compound, system, method, remark, 0 K thermochemical threshold energy [eV]
reaction Pt(CO)2(OH2)(g) + e⁻ → Pt(CO)(OH2)⁻(g) + CO⁺(g) + e⁻, -, B2GP-PLYP-D3(BJ)//ωB97X-D3(BJ), not checked against measurements, 14.46
gas-phase dissociative ionization e⁻ + ZrCpH3 → ZrCpH2 + H⁺ + 2 e⁻, -, r2SCAN-D4//ωB97X-D3(BJ), not checked against measurements, 16.63
the gas-phase ion-pair formation e⁻ + GaMe3(AsH3) → GaMe3⁻ + AsH3⁺ + e⁻, -, ωB97M-V//ωB97X-D3(BJ), not checked against measurements, 10.11
the gas-phase ion-pair formation e⁻ + HfHCl3 → HfHCl2⁺ + Cl⁻ + e⁻, -, r2SCAN-D4//ωB97X-D3(BJ), not checked against measurements, 9.44
gas-phase dissociative electron attachment e⁻ + SiCl3(acac) → SiCl2(acac) + Cl⁻, acac: acetylacetonato, B2GP-PLYP-D3(BJ)//ωB97X-D3(BJ), not checked against measurements, -0.63
the gas-phase dissociative electron attachment e⁻ + ScH3 → ScH2 + H⁻, -, CCSD(T)//ωB97X-D3(BJ), not checked against measurements, 2.39
the gas-phase dissociative ionization e⁻ + Se(NH2) → Se + NH2⁺ + 2 e⁻, -, CCSD(T)//ωB97X-D3(BJ), not checked against measurements, 13.77
the gas-phase dissociative electron attachment e⁻ + OSiMe3 → SiMe3⁻ + O, parent molecule: trimethylsiloxyl radical, PBE0-D3(BJ)//ωB97X-D3(BJ), not checked against measurements, 4.12